elpasolite Cs2NaLaBr6
functional: HSEsol
total magnetic moment per atom: 0.0 μB per atom

Mg2MoO4Br2 in Amm2, #38
functional: DFT-PBE
cell volume per atom: 33 Å³ per atom

SrLu2ZnO5 in Cmcm, #63
functional: DFT (r2SCAN)
E_f: -3.1 eV atom⁻¹

Li2CdSnS4 in Pmn2_1, #31
functional: r2SCAN+rVV10
density: 3.45 g cm⁻³
decomposition energy (negative if stable): -11 meV/atom
cohesive energy Ec: 3.55 eV atom⁻¹

SnSe in I4_1/amd, #141
functional: DFT (r2SCAN)
total magnetic moment per atom: 0.0 μB per atom

EuHgSn in P6_3mc, #186
functional: r2SCAN+rVV10
total magnetic moment per atom: 2.3 μB per atom

EuIrGe3 in I4mm
functional: DFT (r2SCAN)
calculated bandgap: 0.0 eV

NaMgAs in P4/nmm, #129
functional: rev-vdW-DF2
E_f: -0.7 eV atom⁻¹